Simulation summary

compound  space group  case  method  V/N [Å^3/atom]
orthorhombic In2Ga3P2As3  Imm2  -  GGA-PBEsol  24
Fr2AgAsCl6  Fm-3m  +2.4% biaxial strain in the (001) plane  MS-B86bl  31